## gaseous Sn(OtBu)2
PBE0-D3(BJ) results
shortest Sn-O distance (centre to ligand): 1.964 Å
longest Sn-O distance (centre to ligand): 1.991 Å
intrinsic atomic orbital charge on the central Sn: 0.92 e
Bader charge on the central Sn: 1.30 e